Computed values

formula, symmetry, system, theory, result
Pt2Pd3Co4, C2/m, -, EAM (force field), arithmetic mean of the Voigt and Reuss shear moduli 63.58 GPa; E_Hill 174.4 GPa; polycrystalline Poisson's ratio ν (Hill average) 0.372; longitudinal sound velocity vl (polycrystalline) 4.854 km/s; aggregate shear-wave velocity VS 2.193 km/s; Debye temperature from elastic constants 311.6 K
TiSe5, Cmcm, +2.4% biaxial strain in the (010) plane, r2SCAN+rVV10, strain energy 10.91 meV atom⁻¹; average in-plane stress (tensile positive) 2.957 GPa
IrNi5, C2/m, "+1.6% uniaxial strain along [001], other dimensions held", GGA-PBEsol, net magnetization 0.53 μ_B/atom
CuNpPO, P4/nmm, "+2.4% uniaxial strain along [001], other dimensions held", GGA-PBEsol, average nearest-neighbour interatomic distance 2.317 angstrom; distance from oxygen to the closest atom in its first coordination shell 2.278 angstrom; longest O bond length in the first coordination shell 2.278 angstrom
HfZrO4, P-4m2, "+2.4% biaxial strain in the (001) plane, other dimensions held", GGA-PBEsol, CBM effective mass 0.78 m0
beta-acetonitrile (C2H3N), -, at 6 GPa, DD-PBE0, computed bandgap 8.86 eV
TiSiO4, Pmmm, -3% biaxial strain in the (001) plane, GGA-PBEsol, volume 8.7 Å³/atom
Pt5Co2Fe, Imma, -, EAM (force field), aggregate shear-wave velocity VS 2.013 km/s; Debye temperature from elastic constants 284.4 K